First-principles data

MgTaCo₂ (P4/mmm, tetragonal), +1.6% equibiaxial strain in (001)
functional: r2SCAN meta-GGA
remark: without LO-TO splitting
highest-frequency Γ mode without LO–TO splitting: 300 1/cm

diplatinum silicide (I4/mmm, tetragonal)
functional: MACE-MPA-0 (machine-learned potential)
remark: doubtful; without LO-TO splitting
highest-frequency Γ mode without LO–TO splitting: 304 1/cm